DFT results

r²SCAN run on Li2Ba2Ca [I4/mmm, No. 139] finished: magnetization M = 0.1 μ_B/atom
r2SCAN+rVV10 run on silver iodide [P3121, No. 152] finished: E_f = -0.2 eV/atom; vs measured: AgI (phase not stated): formation enthalpy -61.84 kJ/mol (298 K)
r2SCAN+rVV10 run on NdIn4Te5 [R-3m] finished: ρ = 6.43 g cm⁻³, signed distance to the hull of all other phases (positive above) = 73 meV/atom, N(E_F) = 0.45 per eV per atom
r2SCAN+U run on Sr4MnO5 [C2/m] finished: magnetization M = 0.0 μ_B/atom
r²SCAN run on NaLi4F5 [R-3m, No. 166] finished: ρ = 2.77 g cm⁻³, signed distance to the hull of all other phases (positive above) = 28 meV/atom, energy of cohesion = 4.28 eV/atom
r²SCAN run on Hf2Rh4GaSb [P4/mmm, No. 123] finished: mean atomic volume = 16 Å^3/atom
r²SCAN run on ScUO4 [P2/c, No. 13] finished: E_f = -3.7 eV/atom
r²SCAN run on Zr6Ta3Mo2C9 [C2/m, No. 12] finished: mean atomic volume = 13 Å^3/atom